compound; system; method; remark; Bader effective charge of zirconium in the ground state [e]; QTAIM charge of Zr in the presence of the core hole, including the hole's charge [e]
ZrO2(-111) (monoclinic, clean surface); "surface Zr atom (bonded to 6 O, and to F of the adsorbate; 1.4 Å below the adsorbate-free surface's top heavy atom) beside intact adsorbed hexafluoroacetylacetone (enol), coverage 0.75 × 10¹⁴ cm⁻²"; r2SCAN on r2SCAN+rVV10 geometries; at best metastable, as a reacted form is lower; 2.65; 2.69